DFT results

Mg at the Σ13 (510)[001] symmetric tilt grain boundary in fcc Al, substituting for Al 2.7 Å from the boundary plane, one solute atom per 1.22 nm²
functional: r²SCAN
remark: this method missed its lab check
segregation energy ΔE_seg from a bulk Al substitutional site (negative if bound): -0.08 eV